Calculated properties

We ran HSE06 on Fe on W's site in 2H-WS2 (space group P63/mmc) and found that its distance from the Fe atom to its nearest neighbour, S (charge -4) is 2.40 Å and its displacement of the Fe atom from the lattice site (charge -4) is 0.02 Å.